an independent-particle absorption spectrum (r2SCAN, shifted to HSE06's gap) run on Sr6HgRe12O48 in P422, gap: HSE06, wavelength: 420, thickness: 500 finished: calculated height of the onset of absorption above the band gap = 0.28 eV, refractive index at 420 nm = 1.93, birefringence at 420 nm = 0.003
an independent-particle absorption spectrum (r2SCAN+D4, shifted to HSE06's gap) run on LiP in P3221, gap: HSE06, wavelength: 589, thickness: 500 finished: calculated height of the onset of absorption above the band gap = 0.56 eV, spread of the onset of absorption between polarisations = 0.09 eV, absorption coefficient at 589 nm = 11.57 per μm, limiting solar efficiency of a film 500 nm thick = 12.8 %, refractive index at 589 nm = 4.02, birefringence at 589 nm = 1.872
an independent-particle absorption spectrum (r2SCAN+rVV10, shifted to G0W0's gap) run on LiAlSn2As4 in I-4, gap: G0W0, wavelength: 589, thickness: 100 finished: calculated height of the onset of absorption above the band gap = 0.05 eV, refractive index at 589 nm = 3.76, birefringence at 589 nm = 0.019
an independent-particle absorption spectrum (r2SCAN, shifted to HSE06's gap) run on NbOF2 in C2, gap: HSE06, wavelength: 589, thickness: 500 finished: calculated height of the onset of absorption above the band gap = 0.09 eV, refractive index at 589 nm = 2.17, birefringence at 589 nm = 0.891
r2SCAN run on CsLu2F7 in Cmmm, gap: own, wavelength: 165, thickness: 500 finished: calculated height of the onset of absorption above the band gap = 0.34 eV, calculated Kane energy of the transition across the least direct gap = 0.52 eV, spread of the onset of absorption between polarisations = 0.47 eV, absorption coefficient at 165 nm = 1.35 per μm, limiting solar efficiency of a film 500 nm thick = 0.0 %, refractive index at 165 nm = 1.78
r2SCAN+rVV10 run on CsYZnTe3 in Cmcm, gap: own, wavelength: 2000, thickness: 500 finished: calculated height of the onset of absorption above the band gap = 0.21 eV, calculated Kane energy of the transition across the least direct gap = 0.00 eV, spread of the onset of absorption between polarisations = 0.64 eV, absorption coefficient at 2000 nm = 0.00 per μm, limiting solar efficiency of a film 500 nm thick = 21.0 %
an independent-particle absorption spectrum (r2SCAN+rVV10, shifted to HSE06's gap) run on Au2BrCl in Pmma, gap: HSE06, wavelength: 589, thickness: 500 finished: calculated height of the onset of absorption above the band gap = 0.48 eV, spread of the onset of absorption between polarisations = 0.38 eV, absorption coefficient at 589 nm = 0.00 per μm, limiting solar efficiency of a film 500 nm thick = 3.7 %, refractive index at 589 nm = 2.49, birefringence at 589 nm = 0.233
an independent-particle absorption spectrum (r2SCAN, shifted to HSE06's gap) run on gamma-lithium metaborate, gap: HSE06, wavelength: 589, thickness: 500 finished: calculated height of the onset of absorption above the band gap = 1.09 eV, refractive index at 589 nm = 1.66, birefringence at 589 nm = 0.010
r2SCAN run on CaCd(SeCN)4 in P-1, gap: own, wavelength: 589, thickness: 500 finished: calculated height of the onset of absorption above the band gap = 0.16 eV, calculated Kane energy of the transition across the least direct gap = 0.12 eV, spread of the onset of absorption between polarisations = 0.07 eV, absorption coefficient at 589 nm = 0.00 per μm, limiting solar efficiency of a film 500 nm thick = 1.6 %, refractive index at 589 nm = 2.10
an independent-particle absorption spectrum (r2SCAN+rVV10, shifted to HSE06's gap) run on KAgI2 in Cmc21, gap: HSE06, wavelength: 589, thickness: 500 finished: calculated height of the onset of absorption above the band gap = 0.14 eV, refractive index at 589 nm = 2.06, birefringence at 589 nm = 0.028
an independent-particle absorption spectrum (r2SCAN, shifted to HSE06's gap) run on GaRhO3 in R-3, gap: HSE06, wavelength: 589, thickness: 500 finished: calculated height of the onset of absorption above the band gap = 0.04 eV, refractive index at 589 nm = 2.49, birefringence at 589 nm = 0.079
r2SCAN run on Na2PdTe2 in Cmc21, gap: own, wavelength: 589, thickness: 500 finished: calculated height of the onset of absorption above the band gap = 0.53 eV, calculated Kane energy of the transition across the least direct gap = 0.91 eV, spread of the onset of absorption between polarisations = 0.13 eV, absorption coefficient at 589 nm = 49.70 per μm, limiting solar efficiency of a film 500 nm thick = 14.1 %, refractive index at 589 nm = 2.77
an independent-particle absorption spectrum (r2SCAN, shifted to HSE06's gap) run on calcium imide in R3m, gap: HSE06, wavelength: 589, thickness: 500 finished: calculated height of the onset of absorption above the band gap = 0.88 eV, spread of the onset of absorption between polarisations = 0.20 eV, absorption coefficient at 589 nm = 0.00 per μm, limiting solar efficiency of a film 500 nm thick = 0.0 %, refractive index at 589 nm = 2.09, birefringence at 589 nm = 0.087
an independent-particle absorption spectrum (r2SCAN+rVV10, shifted to G0W0's gap) run on K2SnGeH6 in Pm, gap: G0W0, wavelength: 1550, thickness: 500 finished: calculated height of the onset of absorption above the band gap = 0.16 eV, spread of the onset of absorption between polarisations = 0.14 eV, absorption coefficient at 1550 nm = 0.00 per μm, limiting solar efficiency of a film 500 nm thick = 0.0 %, refractive index at 1550 nm = 1.94, birefringence at 1550 nm = 0.070
an independent-particle absorption spectrum (r2SCAN, shifted to HSE06's gap) run on GaBr2O4(ClO2) in P1, gap: HSE06, wavelength: 589, thickness: 500 finished: calculated height of the onset of absorption above the band gap = 0.48 eV, spread of the onset of absorption between polarisations = 0.11 eV, absorption coefficient at 589 nm = 0.00 per μm, limiting solar efficiency of a film 500 nm thick = 0.1 %, refractive index at 589 nm = 1.79, birefringence at 589 nm = 0.433
r2SCAN run on HgHfF6 in R-3, gap: own, wavelength: 589, thickness: 500 finished: calculated height of the onset of absorption above the band gap = 0.56 eV, calculated Kane energy of the transition across the least direct gap = 0.00 eV, spread of the onset of absorption between polarisations = 0.01 eV, absorption coefficient at 589 nm = 0.00 per μm, limiting solar efficiency of a film 500 nm thick = 0.0 %, refractive index at 589 nm = 1.60